Calculated properties

- triclinic PdNi$_{3}$Fe (P-1): r²SCAN magnetic moment at the Fe site 3.18 Bohr magnetons
- hexagonal Ga$_{3}$RhNi$_{2}$Hf$_{3}$ (P-62m): r²SCAN average volume per atom 16 Å^3/atom
- tetragonal ZnPd$_{6}$W (P4/mmm): r²SCAN average volume per atom 15 Å^3/atom
- tetragonal Ni$_{4}$CaSi$_{2}$ (P4$_{2}$/mnm): r²SCAN unscreened intraband plasma energy 3.64 eV, minimum unscreened plasma energy over polarizations 2.61 eV, ħω of the lowest plasmon 16.77 eV, plasmonic quality factor −ε$_{1}$/ε$_{2}$ at 633 nm 0.38, solar absorptance of an opaque sample 38 %, T$_{lum}$ (film thickness 10 nm) 28 %
- V6Mo2Mn (C2/m): r²SCAN average volume of vanadium atoms by Bader partitioning 11.8 Å^3, average volume of molybdenum atoms by Bader partitioning 18.3 Å^3, average volume of manganese atoms by Bader partitioning 14.1 Å^3
- monoclinic Co$_{2}$FeHf$_{8}$ (C2/m): r²SCAN heat of formation -0.1 eV per atom
- rhombohedral Rh$_{3}$Ba$_{8}$S (R-3m): r²SCAN+rVV10 rigidity modulus 6.5 GPa, tensile modulus 16.9 GPa, negative ratio of transverse to axial strain 0.29, crystal density 4.64 g/cm3, hydrostatic bulk modulus 11.6 GPa, universal elastic anisotropy (A$_{U}$) 1.9
- Mo15Se19 (P63/m): r²SCAN DOS at E$_{F}$ 0.50 per eV per atom
- monoclinic MoCrSr$_{4}$O$_{8}$ (C2/m): HSE calculated minimum vertical gap between the valence and conduction bands 1.76 eV
- V2CoRh3 (Cmmm): r²SCAN compression modulus 224 GPa
- tetragonal SrAsSe$_{2}$F (P4/nmm): r²SCAN+rVV10 conduction-band effective mass parallel to the ab plane 0.095 mₑ, electron effective mass along [001] 12 mₑ
- RbCH4 (Pnma): r²SCAN+rVV10 reflectance at 450 nm 16 %, reflectance at 550 nm 65 %, reflectance at 633 nm 81 %, reflectance at 650 nm 82 %
- orthorhombic Zn$_{5}$Rh$_{6}$Sb (Immm): r²SCAN abs. cross section per particle volume (small sphere in water, 400–700 nm) 17 μm²/μm³, abs. cross section per particle volume (small sphere in water, 700–1350 nm) 7.1 μm²/μm³
- orthorhombic Sn$_{2}$AgMg$_{2}$ (Cmmm): r²SCAN resistivity × MFP, worst axis 12.2 ×10⁻¹⁶ Ω m²
- hexagonal La$_{3}$N (P6$_{3}$/mcm): r²SCAN+rVV10 magnetization 0.19 T, spin polarization at the Fermi level 51 %
- orthorhombic Ir$_{5}$MnHf$_{6}$ (Immm): r²SCAN abs. cross section per particle volume (small sphere in water, 400–700 nm) 14 μm²/μm³, abs. cross section per particle volume (small sphere in water, 700–1350 nm) 5.9 μm²/μm³
- trigonal Fe$_{2}$NiSr$_{3}$O$_{9}$ (P-3m1): r²SCAN+U compression modulus 149 GPa
- LaCo2 (R3m): r²SCAN slope of ln(magnetic moment) vs. ln(volume) 2.04, hydrostatic bulk modulus 75.1 GPa
- monoclinic Bi$_{2}$OS$_{2}$ (C2/m): r²SCAN shifted to the HSE06 gap+SOC refractive index extrapolated to infinite wavelength 3.05, ε$_{inf}$ 9.29, refractive index at a wavelength of 589 nm 3.54, optical anisotropy Δn in the long-wavelength limit 0.238, birefringence value (Δn) at λ = 589 nm 0.448, direct absorption onset at α = 1 μm⁻¹ 1.73 eV
- monoclinic GaLa$_{2}$Ge (P2$_{1}$/m): r²SCAN per-atom electron population of the occupied La(5d) states 2.1, E$_{F}$-referenced center of mass of the occupied La 5d partial DOS -1.62 eV, per-atom electron population of the occupied La(4f) states 0.1, E$_{F}$-referenced center of mass of the occupied La 4f partial DOS -1.28 eV, per-atom electron population of the occupied Ga(4s) states 1.1, E$_{F}$-referenced center of mass of the occupied Ga 4s partial DOS -5.92 eV
- AgMoO3F (P21/m): r²SCAN ratio of bulk modulus to shear modulus 4.56, longitudinal wave velocity 4.20 km/s, transverse elastic wave velocity v$_{t}$ 1.73 km/s, average sound velocity 1.96 km/s, T$_{D}$ 241 K, theoretical minimum κ$_{L}$ 0.73 W/m-K
- LaO(NO3) (Pmmn): r²SCAN average QTAIM charge of La 2.21 e, average QTAIM charge of N 0.93 e, average QTAIM charge of O -0.79 e
- monoclinic CaNb$_{2}$O$_{11}$P$_{2}$ (C2/c): r²SCAN magnitude of e²qQ/h at the Nb site 35.7 MHz, max. NQR freq. (Nb) 5.74 MHz, principal EFG component V$_{zz}$ at the P site -2.26 ×10²¹ V/m², P quadrupolar asymmetry parameter η$_{Q}$ 0.56
- tetragonal Co$_{2}$CaGeSi (I4mm): r²SCAN (remark: metallic, and in good metals electrons carry most of the heat) electronic part of the thermal conductivity at room temperature derived from the electrical resistivity via the W–F law 58 W/m-K, ratio of bulk modulus to shear modulus 1.39, longitudinal wave velocity 6.27 km/s, transverse elastic wave velocity v$_{t}$ 3.80 km/s, average sound velocity 4.20 km/s, T$_{D}$ 503 K, theoretical minimum κ$_{L}$ 1.3 W/m-K